Simulation summary

Within r2SCANh, Y2Mo3O12 in Pba2 is found to have an ε_∞ of 3.14.
Within Meep, on r2SCAN, FeRh5Ga4 in P4/mmm is found to have a 365 nm extinction ratio as a wire-grid polarizer of 30.7 dB and a transmission of the wire grid at 365 nm of 66 %.